Computed values

La5AgS8 in I-4, tetragonal
functional: DFT (r2SCAN)
calculated smallest direct gap: 2.319 eV